ordered ScAl0.5In0.5O3 [R3] by PBE → electron effective mass 0.51 mₑ
Sc2In2AlGaN6 [Pm] by PBE (remark: doubtful) → electron effective mass 0.46 mₑ
V2MoO8 [P2] by PBEsol (remark: doubtful: it relaxed to a cell whose proportions differ from the given one's by over 8%) → electron effective mass 0.91 mₑ
δ-GaSe [P63mc], two-dimensional (2D) nanosheet, number of layers: 2 by GLLB-SC → electron effective mass 0.16 mₑ